DFT results

formula, space group, functional, remark, result
La6Al2O, Fm-3m, HISS, -, average volume per atom 29 Å³ per atom
Ru3PtAl4, Pmmm, r2SCAN, without LO-TO splitting, highest optical phonon frequency at Γ 355 cm^-1